Simulation summary

1. monoclinic (P21/c) ZrO2 with Si on 6.25% of the cation sites, clamped to the polar phase's (001) plane at -1% biaxial strain, in its own lowest orientation, one quasi-random Zr30Si2O64 cell: HSE06 on r2SCAN+rVV10 geometries (remark: not checked against measurements; the monoclinic phase is strongly distorted) computed energy gap (counting any defect levels) 5.54 eV
2. perovskite compound SrZrO3, (001) film at +3% biaxial strain, space group Pnma, pseudocubic axes a ≤ b: PBEsol on r2SCAN+rVV10 geometries (remark: this method missed its lab check) high-frequency dielectric constant along a 4.70, electronic dielectric constant ε∞ along b 4.70, optical-frequency dielectric constant for E ∥ c 4.65
3. splitting of surface-bound BO into adsorbed boron and oxygen atoms on Al-terminated CuAl2(001) in the θ phase: RPBE//rev-vdW-DF2 (remark: not checked against measurements) reaction energy with each species adsorbed separately -0.73 eV
4. HfO2 (space group Pca21), Ta on Hf's site, in its lowest form at each charge: DD-r2SCAN (remark: the supercell may bias an open shell's anisotropy; not checked against measurements) slope of the defect formation energy versus biaxial strain in the (001) plane (tensile positive) for charge state 0 39 meV/%, formation energy change per unit tensile strain under [100] uniaxial stress, defect charge 0 5 meV/%
5. gas-phase ion-pair formation e⁻ + GaMe2(OMe) → GaMe(OMe)⁺ + CH3⁻ + e⁻: r2SCAN-D4//ωB97X-D3(BJ) (remark: not checked against measurements) thermodynamic energy threshold E_thr at 0 K 9.74 eV
6. gas-phase Ru(OH)3 fragmentation yielding Ru(OH)2 and OH: r2SCAN-D4//ωB97X-D3(BJ) (remark: not checked against measurements) BDE at 0 K 3.20 eV
7. TiN(111) surface with a full O monolayer at bulk-continuation N sites, one in three O present as O-H, inhibitor layer of butylphosphonic acid (bound by BuPO3H2 → BuPO3H2*), 1.62 nm² cell: r2SCAN+rVV10 (remark: this method missed its lab check on layers' densities and losses) ΔE_rxn per added molecule, 3.7 → 4.3 nm⁻² -2.09 eV, ΔE_rxn per added molecule, 4.3 → 4.9 nm⁻² -1.39 eV, ΔE_rxn per added molecule, 4.9 → 5.5 nm⁻² -0.19 eV
8. gas-phase reaction Ru(dmpd)2 → Ru(CH3C(CH2)CHC(CH2)CH2) + Hdmpd, Hdmpd: 2,4-dimethyl-1,3-pentadiene, dmpd: 2,4-dimethylpentadienyl: PBE0-D3(BJ) (remark: the same calculation in ωB97M-V missed its lab check on main-group barriers; the saddle lies below the separated products) enthalpy barrier at 298 K for one step 249.7 kJ mol⁻¹, activation entropy of an individual reaction step at 298 K and 1 bar -5 J/(mol K)